First-principles data

gaseous OsH4⁺, doublet, cation of: osmium tetrahydride; ωB97X-D3(BJ); Os partial atomic charge (Hirshfeld) 0.72 e; q_Hirshfeld per H atom 0.07 e; Hirshfeld spin density on Os 0.98; unpaired spin population on each hydrogen from Hirshfeld analysis 0.00